Computed values

crystal, case, method, remark, result
Me3Ga adsorbed on adsorbate-free Ir(111), "not dissociated, surface concentration 0.98E14 cm-2", r2SCAN+rVV10, "at best metastable, as a reacted form is lower in r2SCAN+rVV10", "surface deformation energy 0.04 eV; distortion energy of the adsorbate, E_dist,ads 0.20 eV; interaction energy of the deformed adsorbate and surface -0.81 eV; dispersion component of the adsorption energy from the nonlocal correlation functional -0.40 eV"
clean InP(110) with adsorbed CF2, "not dissociated, surface concentration 0.68E14 cm-2", r2SCAN+rVV10, a bond of the surface opens, "surface deformation energy 1.29 eV; distortion energy of the adsorbate, E_dist,ads 0.32 eV; interaction energy of the deformed adsorbate and surface -2.91 eV; dispersion component of the adsorption energy from the nonlocal correlation functional -0.16 eV; zero-point energy change upon adsorption (ΔZPE) 0.07 eV; largest harmonic wavenumber of the adsorbed species 1018 cm-1"
HfCl4 adsorbed on amorphous SiO2 with 4.1 OH per nm², "coverage 0.69 per nm², intact", r2SCAN+rVV10, "distant slab atoms move, so it may depend on the cell's size; one small patch, and a learned potential made the glass; the surface is metastable, as it has a lower form", "surface deformation energy 0.52 eV; distortion energy of the adsorbate, E_dist,ads 1.05 eV; interaction energy of the deformed adsorbate and surface -2.90 eV; dispersion component of the adsorption energy from the nonlocal correlation functional -0.45 eV; zero-point energy change upon adsorption (ΔZPE) 0.02 eV; largest harmonic wavenumber of the adsorbed species 378 cm-1"
acetone adsorbed on amorphous HfO2 with 6.7 OH per nm², "not dissociated, surface concentration 0.84E14 cm-2", r2SCAN+rVV10, "one small patch, and a learned potential made the glass; a bond of the surface opens", "surface deformation energy 2.96 eV; distortion energy of the adsorbate, E_dist,ads 1.92 eV; interaction energy of the deformed adsorbate and surface -5.99 eV; dispersion component of the adsorption energy from the nonlocal correlation functional -0.38 eV"
"adsorbed WCl5 on hydroxylated alpha-Al2O3(0001), 15.3 bridging OH/nm²", "not dissociated, surface concentration 0.73E14 cm-2", r2SCAN+rVV10, "at best metastable, as a reacted form is lower in r2SCAN+rVV10; a bond of the surface opens", "surface deformation energy 1.92 eV; distortion energy of the adsorbate, E_dist,ads 1.10 eV; interaction energy of the deformed adsorbate and surface -4.31 eV; dispersion component of the adsorption energy from the nonlocal correlation functional -0.53 eV; zero-point energy change upon adsorption (ΔZPE) 0.02 eV; largest harmonic wavenumber of the adsorbed species 382 cm-1"
"NEt3 adsorbed on Mo(110), with half a layer of O in threefold hollows (2×1)", "not dissociated, surface concentration 0.89E14 cm-2", r2SCAN+rVV10, -, "surface deformation energy 0.12 eV; distortion energy of the adsorbate, E_dist,ads 0.17 eV; interaction energy of the deformed adsorbate and surface -1.26 eV; dispersion component of the adsorption energy from the nonlocal correlation functional -0.64 eV"
Pt(MeCp)Me3 adsorbed on a free monolayer of MoS2, "not dissociated, surface concentration 0.72E14 cm-2", r2SCAN+rVV10, -, "surface deformation energy 0.00 eV; distortion energy of the adsorbate, E_dist,ads 0.01 eV; interaction energy of the deformed adsorbate and surface -0.56 eV; dispersion component of the adsorption energy from the nonlocal correlation functional -0.47 eV"
HfCp(NMe2)3 adsorbed on bare Rh(111), "not dissociated, surface concentration 1.01E14 cm-2", r2SCAN+rVV10, -, "surface deformation energy 0.77 eV; distortion energy of the adsorbate, E_dist,ads 1.84 eV; interaction energy of the deformed adsorbate and surface -6.07 eV; dispersion component of the adsorption energy from the nonlocal correlation functional -1.56 eV"
"SiH(NMe2)3 adsorbed on hydroxylated anatase TiO2(001), with 4.7 terminal OH per nm²", "coverage 0.78 per nm², intact", r2SCAN+rVV10, "the real surface's reconstruction is left out; at best metastable, as a reacted form is lower in r2SCAN+rVV10", "surface deformation energy 0.58 eV; distortion energy of the adsorbate, E_dist,ads 0.49 eV; interaction energy of the deformed adsorbate and surface -2.09 eV; dispersion component of the adsorption energy from the nonlocal correlation functional -0.67 eV"
"InCl3 adsorbed on hydroxylated wurtzite ZnO(10-10), with 3.0 terminal OH, 3.0 bridging OH and 3.0 H2O per nm²", "coverage 0.75 per nm², intact", r2SCAN+rVV10, a bond of the surface opens, "surface deformation energy 2.61 eV; distortion energy of the adsorbate, E_dist,ads 1.66 eV; interaction energy of the deformed adsorbate and surface -6.69 eV; dispersion component of the adsorption energy from the nonlocal correlation functional -0.52 eV; zero-point energy change upon adsorption (ΔZPE) 0.03 eV; largest harmonic wavenumber of the adsorbed species 330 cm-1"
"Ti(OMe)4 adsorbed on bare Si(100), with buckled dimers (p(2×2))", "not dissociated, surface concentration 0.85E14 cm-2", r2SCAN+rVV10, -, "surface deformation energy 0.75 eV; distortion energy of the adsorbate, E_dist,ads 1.87 eV; interaction energy of the deformed adsorbate and surface -5.44 eV; dispersion component of the adsorption energy from the nonlocal correlation functional -0.57 eV"
"SiCl4 adsorbed on H-terminated 4H-SiC(000-1), with one H on each top C atom", "not dissociated, surface concentration 1.02E14 cm-2", r2SCAN+rVV10, -, "surface deformation energy 0.00 eV; distortion energy of the adsorbate, E_dist,ads 0.00 eV; interaction energy of the deformed adsorbate and surface -0.34 eV; dispersion component of the adsorption energy from the nonlocal correlation functional -0.28 eV; zero-point energy change upon adsorption (ΔZPE) 0.01 eV; largest harmonic wavenumber of the adsorbed species 616 cm-1"
O3 on the GaN(0001) surface with 3/4 ML OH and 1/4 ML H2O on the top Ga atoms, "not dissociated, surface concentration 0.95E14 cm-2", r2SCAN+rVV10, "the slab has an unscreened polarization field; the surface is metastable, as it has a lower form", "surface deformation energy 0.02 eV; distortion energy of the adsorbate, E_dist,ads 0.00 eV; interaction energy of the deformed adsorbate and surface -0.34 eV; dispersion component of the adsorption energy from the nonlocal correlation functional -0.13 eV; zero-point energy change upon adsorption (ΔZPE) 0.03 eV; largest harmonic wavenumber of the adsorbed species 1217 cm-1"
"NH/hydroxylated m-ZrO2(-111), bridging OH density 4.5 nm⁻²", "not dissociated, surface concentration 0.75E14 cm-2", r2SCAN+rVV10, -, "surface deformation energy 0.64 eV; distortion energy of the adsorbate, E_dist,ads 0.01 eV; interaction energy of the deformed adsorbate and surface -2.76 eV; dispersion component of the adsorption energy from the nonlocal correlation functional -0.14 eV; zero-point energy change upon adsorption (ΔZPE) 0.23 eV; largest harmonic wavenumber of the adsorbed species 3450 cm-1"
clean beta-phase Mo2N(001) substrate after SiH2Cl2 adsorption, "not dissociated, surface concentration 0.69E14 cm-2", r2SCAN+rVV10, "the surface is metastable, as it has a lower form; at best metastable, as a reacted form is lower in r2SCAN+rVV10", "surface deformation energy 0.31 eV; distortion energy of the adsorbate, E_dist,ads 2.29 eV; interaction energy of the deformed adsorbate and surface -4.30 eV; dispersion component of the adsorption energy from the nonlocal correlation functional -0.48 eV; zero-point energy change upon adsorption (ΔZPE) 0.01 eV; largest harmonic wavenumber of the adsorbed species 1596 cm-1"
"Hf(NEt2)4 adsorbed on Ru(0001), with a full layer of H in fcc hollows", "not dissociated, surface concentration 0.63E14 cm-2", r2SCAN+rVV10, "at best metastable, as a reacted form is lower in r2SCAN+rVV10", "surface deformation energy 0.01 eV; distortion energy of the adsorbate, E_dist,ads 0.23 eV; interaction energy of the deformed adsorbate and surface -1.54 eV; dispersion component of the adsorption energy from the nonlocal correlation functional -1.19 eV"
"CHF3/NH-terminated TiN(111), NH filling the next N layer", "not dissociated, surface concentration 1.08E14 cm-2", r2SCAN+rVV10, an idealized termination, "surface deformation energy 0.08 eV; distortion energy of the adsorbate, E_dist,ads 0.01 eV; interaction energy of the deformed adsorbate and surface -0.41 eV; dispersion component of the adsorption energy from the nonlocal correlation functional -0.17 eV; zero-point energy change upon adsorption (ΔZPE) 0.02 eV; largest harmonic wavenumber of the adsorbed species 3102 cm-1"
Ti(OMe)4 adsorbed on bare Co(0001), "coverage 0.68 per nm², intact", r2SCAN+rVV10, -, "surface deformation energy 0.55 eV; distortion energy of the adsorbate, E_dist,ads 2.39 eV; interaction energy of the deformed adsorbate and surface -5.03 eV; dispersion component of the adsorption energy from the nonlocal correlation functional -0.91 eV"
"SiH3(NMe2) adsorbed on fluorinated bixbyite In2O3(111), with 3.4 bridging F per nm²", "not dissociated, surface concentration 0.56E14 cm-2", r2SCAN+rVV10, "at best metastable, as a reacted form is lower in r2SCAN+rVV10; a bond of the surface opens", "surface deformation energy 0.38 eV; distortion energy of the adsorbate, E_dist,ads 0.21 eV; interaction energy of the deformed adsorbate and surface -1.92 eV; dispersion component of the adsorption energy from the nonlocal correlation functional -0.47 eV"
Sn(NMe2)4 adsorbed on bare NiAl(110), "not dissociated, surface concentration 1.08E14 cm-2", r2SCAN+rVV10, "partly dissociated, with a bond stretched by over 18%", "surface deformation energy 0.69 eV; distortion energy of the adsorbate, E_dist,ads 3.34 eV; interaction energy of the deformed adsorbate and surface -7.32 eV; dispersion component of the adsorption energy from the nonlocal correlation functional -1.12 eV"
NH3 adsorbed on bare W(110), "coverage 0.88 per nm², intact", r2SCAN+rVV10, -, "surface deformation energy 0.12 eV; distortion energy of the adsorbate, E_dist,ads 0.01 eV; interaction energy of the deformed adsorbate and surface -1.47 eV; dispersion component of the adsorption energy from the nonlocal correlation functional -0.18 eV; zero-point energy change upon adsorption (ΔZPE) 0.11 eV; largest harmonic wavenumber of the adsorbed species 3540 cm-1"
TaCl5 adsorbed on hydroxylated hexagonal La2O3(0001) with 10.0 OH per nm², "not dissociated, surface concentration 0.83E14 cm-2", r2SCAN+rVV10, "one of several forms of this termination; the surface is metastable, as it has a lower form; a bond of the surface opens", "surface deformation energy 2.42 eV; distortion energy of the adsorbate, E_dist,ads 1.74 eV; interaction energy of the deformed adsorbate and surface -8.32 eV; dispersion component of the adsorption energy from the nonlocal correlation functional -0.56 eV; zero-point energy change upon adsorption (ΔZPE) 0.01 eV; largest harmonic wavenumber of the adsorbed species 357 cm-1"
GaCl3 adsorbed on the amorphous InGaZnO4 surface carrying 6.9 OH per square nanometre, "not dissociated, surface concentration 0.86E14 cm-2", r2SCAN+rVV10, "one small patch, and a learned potential made the glass; the surface is metastable, as it has a lower form; at best metastable, as a reacted form is lower in r2SCAN+rVV10", "surface deformation energy 0.41 eV; distortion energy of the adsorbate, E_dist,ads 0.50 eV; interaction energy of the deformed adsorbate and surface -3.13 eV; dispersion component of the adsorption energy from the nonlocal correlation functional -0.34 eV; zero-point energy change upon adsorption (ΔZPE) 0.02 eV; largest harmonic wavenumber of the adsorbed species 419 cm-1"
atomic Cl adsorbed on bare Cu(111), coverage 1.14 per nm², r2SCAN+rVV10, -, surface deformation energy 0.07 eV; interaction energy of the deformed adsorbate and surface -3.66 eV; dispersion component of the adsorption energy from the nonlocal correlation functional -0.17 eV; zero-point energy change upon adsorption (ΔZPE) 0.03 eV; largest harmonic wavenumber of the adsorbed species 274 cm-1